Crystal & Symmetry & System & Functional & Remark & Result \\
\hline
vanadium tantalum carbide VTaC2 & R-3m & (10-10) slab, d_slab = 5.2 Å & GGA-PBE & doubtful: it includes the strain energy of another functional's geometry & specific surface energy 3.3 J/m^2 \\
Sb2 Se2 Te1 & R-3m & sheet, 1 monolayer & HSE & - & electron affinity 4.5 eV \\